[DFT (r2SCAN)] V2GaO4 (space group I41/amd, tetragonal): photon-energy span of the optically clear window above the lowest-lying plasmon mode = 1.22 eV, chroma = 5, L* = 48, CIELAB a* = -2, colour coordinate b* = -4, minimum plasma energy over polarizations = 0.24 eV
[r²SCAN+rVV10] Ta2N3 (space group P-4m2, tetragonal): photon-energy span of the optically clear window above the lowest-lying plasmon mode = 0.19 eV, hyperbolic bandwidth = 0.72 eV, chroma = 4, L* = 63, CIELAB a* = -1, colour coordinate b* = -4
[r²SCAN+rVV10] Sr2Hg4Nb3O10 (space group Cmmm): photon-energy span of the optically clear window above the lowest-lying plasmon mode = 0.00 eV, hyperbolic bandwidth = 0.31 eV, chroma = 21, L* = 67, CIELAB a* = -8, colour coordinate b* = 20
[DFT (r2SCAN)] BaTeF (space group P4/nmm): photon-energy span of the optically clear window above the lowest-lying plasmon mode = 0.53 eV, hyperbolic bandwidth = 2.72 eV, chroma = 8, L* = 85, CIELAB a* = -2, colour coordinate b* = 8
[r²SCAN+rVV10] YSr3O4 (space group C2/m, monoclinic): photon-energy span of the optically clear window above the lowest-lying plasmon mode = 2.97 eV, hyperbolic bandwidth = 0.00 eV, chroma = 89, L* = 52, CIELAB a* = 55, colour coordinate b* = 71
[DFT (r2SCAN)] Ti4Ge2N7 (space group R-3m, rhombohedral): photon-energy span of the optically clear window above the lowest-lying plasmon mode = 0.00 eV, hyperbolic bandwidth = 0.51 eV, chroma = 18, L* = 42, CIELAB a* = 9, colour coordinate b* = -16
[r²SCAN+rVV10] YSr2O3 (space group Immm, orthorhombic): photon-energy span of the optically clear window above the lowest-lying plasmon mode = 2.84 eV, hyperbolic bandwidth = 0.00 eV, chroma = 102, L* = 79, CIELAB a* = 5, colour coordinate b* = 102
[DFT (r2SCAN)] SrNbO3 (space group Imma): photon-energy span of the optically clear window above the lowest-lying plasmon mode = 2.75 eV, hyperbolic bandwidth = 0.00 eV, chroma = 84, L* = 60, CIELAB a* = 50, colour coordinate b* = 67
[r²SCAN+rVV10] Y5GeTe4 (space group I4/m, tetragonal): photon-energy span of the optically clear window above the lowest-lying plasmon mode = 0.00 eV, hyperbolic bandwidth = 0.00 eV, chroma = 4, L* = 61, CIELAB a* = -4, colour coordinate b* = 1
[r²SCAN+rVV10] Mg2La3N4 (space group R-3m, rhombohedral): photon-energy span of the optically clear window above the lowest-lying plasmon mode = 0.85 eV, hyperbolic bandwidth = 0.69 eV, chroma = 16, L* = 44, CIELAB a* = -6, colour coordinate b* = -15
[DFT (r2SCAN)] C19H52Br (space group Pmm2, orthorhombic): photon-energy span of the optically clear window above the lowest-lying plasmon mode = 7.58 eV, hyperbolic bandwidth = 2.07 eV, chroma = 48, L* = 55, CIELAB a* = -3, colour coordinate b* = 48